compound  space group  functional  result
CaNi4Ge  Cmmm  DFT-r2SCAN  mean Bader charge (Ca) 1.36 e; mean Bader charge (Ni) -0.29 e; mean Bader charge (Ge) -0.18 e
La3IrPt  C2/m  DFT-r2SCAN  interband ε2 (3 eV) 13; interband ε2 (5 eV) 9.0
Cs2NaErF6 double perovskite  -  DFT-r2SCAN  bulk modulus 39 GPa
CeCu4Al  Cmmm  DFT-r2SCAN  mean Bader charge (Ce) 1.43 e; mean Bader charge (Cu) -0.64 e; mean Bader charge (Al) 1.12 e